Relaxed structures from a DFT study of SiHCl2 adsorbed on Si-terminated Mo3Si(110) precovered with 3.7 N(CH3)2 per nm²

They can include metastable forms and reference structures, such as a clean host or a free molecule. Learned potentials proposed many of the starting structures, and made any amorphous part.

A slab (C10Cl2H31Mo48N5Si25), relaxed in rev-vdW-DF2 with the first 32 atoms held:
121
Lattice="11.9807 0 0 -3.9936 11.2955 0 0 0 22.5" pbc="T T F"
Si 5.99 0 6
Si 9.984 1.412 6
Si 1.997 2.824 6
Si 5.99 4.236 6
Si -1.997 5.648 6
Si 1.997 7.06 6
Si 5.99 8.472 6
Si -1.997 9.884 6
Mo 0.499 0.706 6.865
Mo 3.494 0.706 6.865
Mo -0.499 3.53 6.865
Mo 8.486 3.53 6.865
Mo 4.493 6.354 6.865
Mo 7.488 6.354 6.865
Mo 0.499 9.178 6.865
Mo 3.494 9.178 6.865
Mo 7.987 0.706 7.729
Mo 5.99 2.118 7.729
Mo 3.994 3.53 7.729
Mo 1.997 4.942 7.729
Mo 0 6.354 7.729
Mo -1.997 7.766 7.729
Mo 7.987 9.178 7.729
Mo 5.99 10.589 7.729
Mo 1.498 2.118 8.594
Mo 10.483 2.118 8.594
Mo 6.489 4.942 8.594
Mo 9.485 4.942 8.594
Mo 2.496 7.766 8.594
Mo 5.491 7.766 8.594
Mo -1.498 10.589 8.594
Mo 1.498 10.589 8.594
Si 4.002 1.401 9.42
Si 7.986 2.834 9.434
Si -0.009 4.243 9.433
Si 7.982 7.049 9.432
Si 0.005 8.481 9.441
Si 4.008 9.872 9.444
Si -3.987 11.291 9.419
Si 3.97 5.647 9.459
Mo 9.42 0.644 10.332
Mo 6.572 0.77 10.29
Mo 5.447 3.465 10.326
Mo 2.539 3.602 10.327
Mo -1.466 6.481 10.315
Mo -2.517 9.066 10.313
Mo 6.566 9.239 10.337
Mo 1.407 6.319 10.351
Mo 1.999 0.721 11.106
Mo 0.001 2.108 11.13
Mo 9.98 3.513 11.116
Mo 5.981 6.33 11.141
Mo 2.001 9.165 11.134
Mo 7.978 4.942 11.168
Mo 3.993 7.736 11.155
Mo 0.007 10.556 11.15
Mo 4.424 1.99 11.983
Mo 0.438 4.805 12.007
Mo 7.609 10.761 11.993
Mo 7.566 2.247 12.119
Mo 3.526 4.993 12.141
Mo 4.455 10.459 12.075
Mo 8.4 7.659 12.206
Mo -0.523 7.843 12.463
Si 6.059 0.076 12.628
Si -1.921 5.657 12.609
Si -2.048 9.887 12.647
Si 2.035 7.01 12.748
Si 6.015 8.452 12.708
Si 9.916 1.357 12.779
Si 2.06 2.847 12.839
Si 5.979 4.154 12.754
H 8.235 7.806 14.025
N 8.71 1.968 14.115
H 9.51 3.919 14.197
N 1.091 7.533 14.225
N 5.432 9.306 14.207
N 5.073 4.601 14.258
H 1.704 9.566 14.29
H 5.778 6.578 14.406
Si -2.116 7.72 14.383
N 1.667 2.421 14.508
H 3.716 8.12 14.489
H 7.265 10.371 14.467
H 3.142 0.912 14.641
H 4.52 2.587 14.598
H -0.043 3.655 14.571
H 8.019 0.042 14.655
C 8.988 3.21 14.843
H 0.644 5.527 14.761
C 1.257 8.81 14.947
H 1.492 0.373 15.007
H -0.342 1.956 14.997
C 8.142 1.035 15.099
C 2.197 1.22 15.116
C 0.397 2.787 15.089
C 5.51 5.741 15.062
C 4.396 8.75 15.075
C 6.472 9.89 15.066
C 4.689 3.515 15.165
H 8.043 3.674 15.169
C 0.932 6.47 15.239
H 0.281 9.173 15.298
H 7.149 1.395 15.419
H 3.827 9.565 15.546
H 9.61 3.015 15.736
H 3.754 3.767 15.691
H 6.397 5.487 15.674
H 4.697 6.043 15.739
H 6.948 9.106 15.68
H 6.042 10.648 15.738
Cl 9.552 6.121 15.806
H 1.89 6.316 15.772
H 1.902 8.662 15.828
H 5.489 3.326 15.907
H 4.84 8.149 15.887
Cl -2.205 9.225 15.927
H 8.793 0.975 15.991
H 0.159 6.746 15.969
H 2.376 1.371 16.199
H 0.503 3.031 16.164

A slab (C10Cl2H31Mo48N5Si25), relaxed in rev-vdW-DF2 with the first 32 atoms held:
121
Lattice="11.9807 0 0 -3.9936 11.2955 0 0 0 22.5" pbc="T T F"
Si 5.99 0 6
Si 9.984 1.412 6
Si 1.997 2.824 6
Si 5.99 4.236 6
Si -1.997 5.648 6
Si 1.997 7.06 6
Si 5.99 8.472 6
Si -1.997 9.884 6
Mo 0.499 0.706 6.865
Mo 3.494 0.706 6.865
Mo -0.499 3.53 6.865
Mo 8.486 3.53 6.865
Mo 4.493 6.354 6.865
Mo 7.488 6.354 6.865
Mo 0.499 9.178 6.865
Mo 3.494 9.178 6.865
Mo 7.987 0.706 7.729
Mo 5.99 2.118 7.729
Mo 3.994 3.53 7.729
Mo 1.997 4.942 7.729
Mo 0 6.354 7.729
Mo -1.997 7.766 7.729
Mo 7.987 9.178 7.729
Mo 5.99 10.589 7.729
Mo 1.498 2.118 8.594
Mo 10.483 2.118 8.594
Mo 6.489 4.942 8.594
Mo 9.485 4.942 8.594
Mo 2.496 7.766 8.594
Mo 5.491 7.766 8.594
Mo -1.498 10.589 8.594
Mo 1.498 10.589 8.594
Si 0.003 0.001 9.425
Si 4.011 1.408 9.43
Si 7.988 2.824 9.432
Si -0.005 4.242 9.436
Si 3.99 5.654 9.438
Si 7.969 7.051 9.446
Si 0.011 8.495 9.427
Si 4.001 9.869 9.465
Mo 9.422 0.636 10.346
Mo 6.575 0.757 10.313
Mo 5.469 3.459 10.335
Mo 2.541 3.601 10.309
Mo 1.418 6.319 10.34
Mo -1.479 6.469 10.269
Mo -2.535 9.082 10.3
Mo 6.568 9.237 10.35
Mo 2.012 0.747 11.115
Mo 0.006 2.122 11.14
Mo 9.978 3.518 11.105
Mo 0.02 10.585 11.138
Mo 7.963 4.935 11.167
Mo 5.975 6.324 11.166
Mo 3.977 7.736 11.157
Mo 1.997 9.133 11.2
Mo 4.467 2.047 12.023
Mo 0.448 4.856 12.022
Mo 3.512 5 12.026
Mo 7.611 10.761 12.007
Mo 7.558 2.248 12.117
Mo 4.46 10.443 12.102
Mo 8.442 7.667 12.236
Mo -0.496 7.89 12.176
Si -1.921 5.672 12.573
Si -2.036 9.908 12.617
Si 6.058 0.066 12.671
Si 6.044 8.437 12.723
Si 9.934 1.386 12.77
Si 2.088 2.888 12.834
Si 5.946 4.19 12.864
Si 1.92 6.974 12.902
N 8.754 1.992 14.111
H 8.524 7.756 14.076
H 9.638 3.912 14.195
N 5.502 9.362 14.193
Si -1.779 7.76 14.311
H 7.343 10.453 14.383
N 1.748 2.584 14.533
H 3.792 8.182 14.544
H 0.256 4.077 14.649
N 5.754 4.518 14.592
H 6.619 6.434 14.58
H 8.059 0.069 14.669
H 3.099 0.973 14.707
N 1.949 7.084 14.659
C 9.054 3.24 14.829
H 1.123 9.023 14.782
H -0.326 2.411 14.939
H 4.881 2.631 14.927
H 2.763 5.153 14.899
C 6.57 9.963 15.006
H 1.413 0.564 15.092
C 8.196 1.062 15.107
C 0.529 3.105 15.105
H 8.117 3.744 15.103
C 4.518 8.777 15.105
C 2.179 1.359 15.174
C 6.293 5.665 15.296
H 7.212 1.427 15.443
C 1.396 8.18 15.432
C 5.206 3.518 15.492
C 2.432 6.01 15.505
H 7.085 9.188 15.601
H 3.99 9.576 15.649
H 9.631 3.033 15.747
Cl -1.759 6.146 15.747
H 6.158 10.72 15.689
Cl -1.957 9.31 15.804
H 7.167 5.397 15.921
H 5.014 8.138 15.857
H 8.861 1.002 15.987
H 4.331 3.91 16.043
H 5.531 6.096 15.968
H 0.498 7.857 15.988
H 3.281 6.349 16.131
H 2.376 1.531 16.25
H 5.959 3.201 16.241
H 0.639 3.262 16.194
H 1.634 5.665 16.189
H 2.125 8.536 16.185

A slab (C10Cl2H31Mo48N5Si25), relaxed in rev-vdW-DF2 with the first 32 atoms held:
121
Lattice="11.9807 0 0 -3.9936 11.2955 0 0 0 22.5" pbc="T T F"
Si 5.99 0 6
Si 9.984 1.412 6
Si 1.997 2.824 6
Si 5.99 4.236 6
Si -1.997 5.648 6
Si 1.997 7.06 6
Si 5.99 8.472 6
Si -1.997 9.884 6
Mo 0.499 0.706 6.865
Mo 3.494 0.706 6.865
Mo -0.499 3.53 6.865
Mo 8.486 3.53 6.865
Mo 4.493 6.354 6.865
Mo 7.488 6.354 6.865
Mo 0.499 9.178 6.865
Mo 3.494 9.178 6.865
Mo 7.987 0.706 7.729
Mo 5.99 2.118 7.729
Mo 3.994 3.53 7.729
Mo 1.997 4.942 7.729
Mo 0 6.354 7.729
Mo -1.997 7.766 7.729
Mo 7.987 9.178 7.729
Mo 5.99 10.589 7.729
Mo 1.498 2.118 8.594
Mo 10.483 2.118 8.594
Mo 6.489 4.942 8.594
Mo 9.485 4.942 8.594
Mo 2.496 7.766 8.594
Mo 5.491 7.766 8.594
Mo -1.498 10.589 8.594
Mo 1.498 10.589 8.594
Si 0.003 0.001 9.425
Si 4.011 1.408 9.43
Si 7.988 2.824 9.432
Si -0.005 4.242 9.436
Si 3.99 5.654 9.439
Si 7.969 7.051 9.446
Si 0.011 8.495 9.427
Si 4.001 9.869 9.465
Mo 9.422 0.635 10.346
Mo 6.575 0.757 10.313
Mo 5.469 3.459 10.335
Mo 2.541 3.6 10.309
Mo 1.418 6.318 10.34
Mo -1.479 6.468 10.269
Mo -2.535 9.081 10.3
Mo 6.568 9.236 10.349
Mo 2.013 0.746 11.115
Mo 0.006 2.121 11.14
Mo 9.979 3.517 11.105
Mo 0.02 10.585 11.138
Mo 7.963 4.934 11.168
Mo 5.975 6.324 11.167
Mo 3.977 7.736 11.158
Mo 1.996 9.133 11.2
Mo 4.467 2.046 12.022
Mo 0.448 4.855 12.021
Mo 3.513 5 12.026
Mo 7.611 10.76 12.005
Mo 7.558 2.246 12.118
Mo 4.459 10.442 12.102
Mo 8.443 7.666 12.235
Mo -0.495 7.89 12.176
Si -1.921 5.671 12.573
Si -2.037 9.907 12.617
Si 6.058 0.065 12.671
Si 6.045 8.438 12.723
Si 9.935 1.385 12.77
Si 2.088 2.887 12.834
Si 5.947 4.189 12.863
Si 1.92 6.973 12.903
N 8.755 1.987 14.112
H 8.525 7.753 14.076
H 9.628 3.913 14.197
N 5.503 9.355 14.196
Si -1.779 7.757 14.311
H 7.33 10.467 14.39
N 1.746 2.584 14.533
H 3.796 8.169 14.543
H 0.251 4.076 14.644
N 5.748 4.518 14.591
H 6.604 6.437 14.583
H 8.069 0.06 14.667
H 3.097 0.974 14.712
N 1.946 7.081 14.66
C 9.051 3.235 14.832
H 1.13 9.024 14.783
H -0.329 2.409 14.932
H 4.867 2.633 14.922
H 2.749 5.144 14.901
C 6.57 9.956 15.011
H 1.41 0.564 15.094
C 8.2 1.054 15.106
C 0.524 3.104 15.101
H 8.113 3.733 15.112
C 4.52 8.766 15.106
C 2.176 1.361 15.177
C 6.292 5.662 15.296
H 7.213 1.413 15.441
C 1.397 8.179 15.433
C 5.202 3.516 15.489
C 2.422 6.003 15.506
H 7.099 9.179 15.591
H 9.633 3.029 15.747
Cl -1.758 6.145 15.749
H 3.989 9.563 15.65
H 6.153 10.697 15.708
Cl -1.954 9.31 15.801
H 7.176 5.393 15.908
H 5.017 8.127 15.857
H 8.864 0.996 15.987
H 4.334 3.91 16.049
H 5.536 6.084 15.981
H 0.498 7.86 15.988
H 3.273 6.337 16.133
H 5.958 3.189 16.23
H 0.63 3.261 16.19
H 1.622 5.663 16.19
H 2.127 8.53 16.188
H 2.371 1.534 16.252

A slab (C10H30Mo48N5Si24), relaxed in rev-vdW-DF2 with the first 32 atoms held:
117
Lattice="11.9807 0 0 -3.9936 11.2955 0 0 0 22.5" pbc="T T F"
Si 5.99 0 6
Si 9.984 1.412 6
Si 1.997 2.824 6
Si 5.99 4.236 6
Si -1.997 5.648 6
Si 1.997 7.06 6
Si 5.99 8.472 6
Si -1.997 9.884 6
Mo 0.499 0.706 6.865
Mo 3.494 0.706 6.865
Mo -0.499 3.53 6.865
Mo 8.486 3.53 6.865
Mo 4.493 6.354 6.865
Mo 7.488 6.354 6.865
Mo 0.499 9.178 6.865
Mo 3.494 9.178 6.865
Mo 7.987 0.706 7.729
Mo 5.99 2.118 7.729
Mo 3.994 3.53 7.729
Mo 1.997 4.942 7.729
Mo 0 6.354 7.729
Mo -1.997 7.766 7.729
Mo 7.987 9.178 7.729
Mo 5.99 10.589 7.729
Mo 1.498 2.118 8.594
Mo 10.483 2.118 8.594
Mo 6.489 4.942 8.594
Mo 9.485 4.942 8.594
Mo 2.496 7.766 8.594
Mo 5.491 7.766 8.594
Mo -1.498 10.589 8.594
Mo 1.498 10.589 8.594
Si 3.996 1.411 9.445
Si 7.996 2.837 9.437
Si -0.005 4.229 9.43
Si 7.98 7.041 9.445
Si 0.006 8.479 9.439
Si 3.996 9.873 9.432
Si -3.992 11.293 9.443
Si 3.992 5.655 9.453
Mo 9.428 0.646 10.326
Mo 6.55 0.795 10.287
Mo 5.468 3.475 10.341
Mo 2.545 3.589 10.332
Mo 1.437 6.289 10.33
Mo -1.45 6.448 10.298
Mo -2.534 9.082 10.316
Mo 6.539 9.235 10.342
Mo 1.991 0.703 11.139
Mo 9.986 3.525 11.123
Mo 2.005 9.172 11.123
Mo 0.002 10.585 11.145
Mo 0.007 2.107 11.154
Mo 7.973 4.936 11.168
Mo 5.989 6.347 11.159
Mo 4.001 7.746 11.172
Mo 4.469 2.094 12.047
Mo 0.445 4.811 12.004
Mo 4.429 10.482 11.994
Mo 7.538 10.661 12.049
Mo 7.572 2.226 12.111
Mo 3.515 4.976 12.071
Mo 8.442 7.71 12.094
Mo -0.413 7.873 12.139
Si 6.047 0.096 12.632
Si -1.929 5.725 12.64
Si 1.975 7.013 12.743
Si -2.042 9.819 12.694
Si 9.971 1.356 12.75
Si 6.008 8.486 12.829
Si 2.057 2.847 12.872
Si 5.988 4.201 12.887
N 8.822 1.851 14.128
N 0.834 7.529 14.138
H 9.374 3.891 14.302
H 1.439 9.556 14.271
H 7.444 6.144 14.416
H 3.776 7.713 14.517
H 4.372 11.108 14.548
H 3.559 1.181 14.644
N 1.807 2.353 14.559
N 6.008 4.62 14.606
H 0.389 5.498 14.573
N 5.642 8.668 14.556
H -0.028 3.355 14.749
H 2.059 0.27 14.933
C 9.049 3.057 14.936
C 1.016 8.771 14.909
H 7.413 9.754 14.917
C 8.395 0.79 15.055
C 2.562 1.251 15.112
H -0.122 1.601 15.051
H 4.55 3.187 15.088
C 0.447 6.471 15.085
C 0.516 2.506 15.189
C 6.862 5.63 15.195
C 4.453 8.195 15.235
H 0.038 9.115 15.287
H 7.384 1.008 15.44
H 8.106 3.332 15.428
H -0.545 6.689 15.516
C 6.597 9.267 15.473
C 5.218 3.9 15.587
H 9.809 2.871 15.717
H 6.271 6.38 15.744
H 3.921 9.037 15.72
H 1.687 8.602 15.77
H 9.099 0.727 15.905
H 7.574 5.19 15.923
H 1.192 6.391 15.898
H 4.691 7.463 16.032
H 7.046 8.507 16.143
H 6.106 10.024 16.112
H 2.691 1.376 16.203
H 4.591 4.595 16.18
H 0.627 2.68 16.277
H 5.862 3.344 16.301
